First-principles data

monoclinic Ba2SrCaSe4 (P2/m) / r²SCAN+rVV10 / average on-site harmonic force constant for barium: 76 N/m / average on-site harmonic force constant for strontium: 78 N/m / average on-site harmonic force constant for calcium: 57 N/m / average on-site harmonic force constant for selenium: 69 N/m
orthorhombic BaErAgSe3 (Cmcm) / r²SCAN+rVV10 / average on-site harmonic force constant for silver: 73 N/m / average on-site harmonic force constant for barium: 60 N/m / average on-site harmonic force constant for erbium: 100 N/m / average on-site harmonic force constant for selenium: 96 N/m
orthorhombic K3Fe2O4 (Fdd2) / r²SCAN+U / average on-site harmonic force constant for potassium: 55 N/m / average on-site harmonic force constant for iron: 235 N/m / average on-site harmonic force constant for oxygen: 147 N/m
InAlS3 (Cmc21) / r²SCAN+rVV10 / average on-site harmonic force constant for indium: 184 N/m / average on-site harmonic force constant for aluminum: 116 N/m / average on-site harmonic force constant for sulfur: 141 N/m
triclinic MnNbF6 (P-1) / r²SCAN+U / average on-site harmonic force constant for manganese: 157 N/m / average on-site harmonic force constant for niobium: 528 N/m / average on-site harmonic force constant for fluorine: 110 N/m
triclinic Au3ScO6 (P-1) / r2SCAN / average on-site harmonic force constant for gold: 471 N/m / average on-site harmonic force constant for scandium: 199 N/m / average on-site harmonic force constant for oxygen: 254 N/m
double perovskite Ba2MgTeO6 / r2SCAN / average on-site harmonic force constant for barium: 130 N/m / average on-site harmonic force constant for magnesium: 116 N/m / average on-site harmonic force constant for tellurium: 729 N/m / average on-site harmonic force constant for oxygen: 187 N/m
tetragonal LaAu2Si2 (I4/mmm) / r2SCAN / average on-site harmonic force constant for lanthanum: 102 N/m / average on-site harmonic force constant for gold: 71 N/m / average on-site harmonic force constant for silicon: 125 N/m